Computed values

* C3CoN2PSr3 [Pm]: GGA-PBEsol (remark: doubtful: the cell and its end members may not have kept one structure) mixing energy relative to Sr3CoC3N3 and Sr3CoC3P3 in the P63/m structure 12.29 meV/atom